Calculated properties

DD-r²SCANH predicts that C₈H₁₆N₂O₈S₂ (space group No. 2) (at 3 gigapascals) has a theoretical minimum direct energy gap of 6.332 eV.